Computed values

PBEsol predicts that Sn$_2$CuSb$_3$ in Cc, no. 9 (pressure: 4 GPa) has a density of states within about 0.4 eV of the Fermi level of 0.158 states/eV per atom. LDA gives RuTiBaO$_6$ in P$\bar{3}$1m, no. 162 a density of states within about 0.4 eV of the Fermi level of 0.785 states/eV per atom. r2SCAN+rVV10 predicts that orthorhombic TaCuTe₅ in Cmcm (remark: doubtful) has a density of states within about 0.4 eV of the Fermi level of 0.392 states/eV per atom. GFN1-xTB (tight binding) gives W$_3$NbS$_7$Se in P3m1, no. 156 ((0001) in-plane biaxial strain of -1.5%) a density of states within about 0.4 eV of the Fermi level of 0.330 states/eV per atom. r²SCAN predicts that HfZrNi8As4 in Cmmm (-1% biaxial strain in the (100) plane) has a density of states within about 0.4 eV of the Fermi level of 0.691 states/eV per atom, an energy relative to the unstrained cell of 2.563 meV/atom and a mean in-plane stress, positive in tension of -3.031 GPa. rVV10 predicts that Sn2CdS3 in Cmmm (Cmmm order) has a density of states within about 0.4 eV of the Fermi level of 0.147 states/eV per atom. TM gives In3Al3P5Sb in P3m1 a density of states within about 0.4 eV of the Fermi level of 0.086 states/eV per atom. r2SCAN+D3(BJ) gives Ta$_5$S$_8$ in C2/m, no. 12 ((100) in-plane biaxial strain of +0.8%) a density of states within about 0.4 eV of the Fermi level of 0.330 states/eV per atom, an energy relative to the unstrained cell of 1.805 meV/atom and a mean in-plane stress, positive in tension of 2.078 GPa. LDA gives Ir$_5$Ni$_3$Nb$_4$ in Pm, no. 6 a density of states within about 0.4 eV of the Fermi level of 1.047 states/eV per atom. HSE06 gives Fe2CoMn3 in P2/m (at 4 GPa) a density of states within about 0.4 eV of the Fermi level of 0.441 states/eV per atom and a largest spin moment on one atom of 3.432 μB. PBEsol predicts that LaYMnRh2 in Imm2 has a density of states within about 0.4 eV of the Fermi level of 0.810 states/eV per atom, a spin polarisation near the Fermi level of -26.85 %, a largest spin moment on one atom of 3.378 μB and an energy relative to the Pmmm order of -3.121 meV/atom. r²SCAN predicts that MnRhAsO in Pmmn (spins parallel) has a density of states within about 0.4 eV of the Fermi level of 0.260 states/eV per atom and a largest spin moment on one atom of 4.245 μB.